Simulation summary

Sr3Bi2S4Te2 [R-3m]; r2SCAN+D4; mean electron mass 0.22 m_e
TiFeCoSi [P4222]; PET-OMat-S (machine-learned potential); volume 11.8 Å³/atom
InPO [C2/m]; r2SCAN+D3(BJ); density 4.697 g/cm³; mean distance to the nearest neighbour 2.159 Å; lattice constant a 9.659 Å; lattice constant b 3.363 Å; lattice constant c 8.030 Å; β of the conventional cell 118.7 °
Ga5Al2As3Sb4 [R3m]; DFT (PBEsol); volume 26.3 Å³/atom
In4NP2As [Pm]; GFN1-xTB (tight binding); volume 24.3 Å³/atom
CoNiAs [F-43m]; DFT (PBEsol); density of states within about 0.2 eV of the Fermi level 0.784 states/eV per atom; mean Fermi velocity 3.155 10⁵ m/s; shear modulus (Hill average) 41.31 GPa; Young's modulus (Hill average) 115.5 GPa; elastic constant C11 210.5 GPa; elastic constant C12 178.5 GPa
Ag2Cr3NbS8 [R-3m], spins up-up-down; r2SCAN meta-GGA; largest spin moment on one atom 2.794 μB; energy relative to the parallel start 45.44 meV per Cr atom
NiAu [Pm-3m], on the lattice of PdAu; WC; density of states within about 0.2 eV of the Fermi level 1.576 states/eV per atom; mean Fermi velocity 2.004 10⁵ m/s; spin polarisation near the Fermi level -70.60 %; largest spin moment on one atom 0.357 μB
ErNiGa5 [P4/mmm]; r2SCAN meta-GGA; energy of formation -0.44 eV/atom
BaCaCu4O6 [P21/m]; BEEF-vdW (remark: doubtful: the gap is so narrow that the bands may be inverted); hole mass (harmonic mean over directions) 1.541 m_e
CdSiF6 [R-3]; DFT (PBEsol); calculated band gap 4.96 eV
Cs2YScSe4 [P-3m1]; vdW-DF3-opt2; mean electron mass 0.61 m_e
SrTa2O6 (strontium metatantalate) [C2/m], +0.5% biaxial strain in the (100) plane; r2SCAN meta-GGA; mean electron mass 1.16 m_e
Sn3Pb3STe5 [Cm]; HSE06 hybrid DFT; calculated smallest direct gap 0.582 eV
PtV2Ge4 [R-3m]; HSE06 hybrid DFT (remark: doubtful); energy of formation -0.30 eV/atom
CrIBr2 [C2], no spin; r2SCAN+rVV10; lattice constant a 6.422 Å; lattice constant b 10.29 Å; lattice constant c 6.708 Å; density 5.314 g/cm³; mean distance to the nearest neighbour 2.458 Å
BeCdHgTe3 [Cm]; TASK; mean electron mass 0.14 m_e
Cr4FeCoAl6 [Amm2], on the lattice of FeRu4CoAl6; DFT (PBEsol); mean distance to the nearest neighbour 2.523 Å; mean distance from the Cr site to its first shell of neighbours 2.692 Å
Ag2Al2SeS3 [C2]; r2SCAN meta-GGA; elastic Debye temperature 257.7 K
Sr3Al2O6 [R-3c]; r2SCAN meta-GGA; volume 15.3 Å³/atom
Cs2InF5 [P4/mmm], +0.75% biaxial strain in the (001) plane; RS-DDH; calculated band gap 9.83 eV
Nb3Mo13 [Amm2], at 5 GPa; HISS; density of states within about 0.4 eV of the Fermi level 0.401 states/eV per atom
SnC [R3m]; SG4; energy of formation 0.74 eV/atom
LaIrBiO6 [P-31c], on the lattice of LaIrSbO6; DFT (PBEsol); density of states within about 0.4 eV of the Fermi level 0.437 states/eV per atom; spin polarisation near the Fermi level -29.60 %; largest spin moment on one atom 0.604 μB
C10H14N4NiO10 [P-1], at 6 GPa; HSEsol (remark: doubtful); hole mass (harmonic mean over directions) 4.254 m_e
Cd2Hg2Zn4SeS7 [Pm], +4.5% shear strain between [010] and [001]; HSE06 hybrid DFT; calculated band gap 1.72 eV
hcp cobalt, -2.4% uniaxial strain along [1-100]; DFT (PBEsol); net moment 1.55 μB/atom; vs experimental value: unstrained Co (P63/mmc): saturation moment per atom 1.72 μB (extrapolated to 0 K)
CdSnO2 [Pmm2]; SCAN+rVV10; hole mass (harmonic mean over directions) 0.287 m_e
Cs3VTe4 [I-43m]; DFT-LDA (remark: without LO-TO splitting); top optical phonon 313 cm-1
In3GaP4 [Amm2], +2.25% biaxial strain in the (001) plane; r2SCAN meta-GGA; lattice constant a 4.186 Å; lattice constant b 8.378 Å; lattice constant c 11.32 Å; density 4.500 g/cm³; mean distance to the nearest neighbour 2.479 Å; shortest distance from P to its first shell of neighbours 2.414 Å
KNaBa2Br6 [R3]; r2SCAN meta-GGA; calculated band gap 5.17 eV
Hf3GeO8 [Cmmm]; r2SCAN meta-GGA; density 9.819 g/cm³; mean distance to the nearest neighbour 2.127 Å; lattice constant a 7.070 Å; lattice constant b 9.993 Å; lattice constant c 3.524 Å; mean distance from the Ge site to its 8 nearest neighbours 2.110 Å